DFT results

crystal	system	method	remark	m_Ni, magnetic moment of the Ni solute [Bohr magnetons]
Ni solute at the fcc Rh Σ3 (112)[1-10] STGB	substitutional at Rh site, 1.41 solute atoms/nm²	LDA	the functionals differ on the solute's moment	0.00